DFT results

We ran DFT (PBE) on Ga₄Co₄Sr₃ in I4̄3m, no. 217 and found that its largest spin moment on one atom is 0.440 μB. We ran MACE-MPA-0 (machine-learned potential) on AlB₂Sb₂P in P3m1, no. 156 and found that its energy of formation is 0.22 eV/atom.